DFT results

ZnPb₂O₂Br₂ (C2/m) / r2SCAN+rVV10 / average electron effective mass 0.41 mₑ
MgRa₂F₆ (I4/mmm) / OFR2 / average electron effective mass 0.41 mₑ